DFT results

Formula; Case; Method; Remark; Smallest bond length d(Si–Ni) [Å]; Length of the longest silicon–nickel bond [Å]; Internuclear distance of the silicon-silicon bond [Å]; Si(surface)-Cl(adsorbate) bond distance [Å]
bare Pnma-NiSi(010) (shortest cell edge along b); "surface Si atom (bonded to 4 Ni and Si, and to Cl of the adsorbate; 0.1 Å above the adsorbate-free surface's top heavy atom; one of 2 alike) beside intact adsorbed SnCl4, surface concentration Γ = 0.89 nm⁻²"; r²SCAN+rVV10; "the thin slab distorts; the surface is metastable, as it has a lower form; partly dissociated, with a bond stretched by over 18%; at best metastable, as a reacted form is lower"; 2.25; 2.41; 2.51; 2.20